First-principles data

DFT (r2SCAN) run on Cu4ZrTe4 [I-42m], in the unit cell of Cu4TiTe4 (remark: without LO-TO splitting) finished: highest zone-center phonon = 262 cm-1
DFT (r2SCAN) run on LiCo2Si [Fm-3m], in the unit cell of MnCo2Si (remark: without LO-TO splitting) finished: highest zone-center phonon = 493 cm-1
DFT (r2SCAN) run on MgHf3N4 [Pm-3m], +1.2% shear deformation between [001] and [110] (remark: without LO-TO splitting) finished: highest zone-center phonon = 548 cm-1
DFT (r2SCAN) run on La4Ag3Zn [P4/mmm], at 8 GPa (remark: without LO-TO splitting) finished: highest zone-center phonon = 143 cm-1